DFT results

## Ge3As4 in Fd-3m
mTASK results
computed bandgap energy: 0.0 eV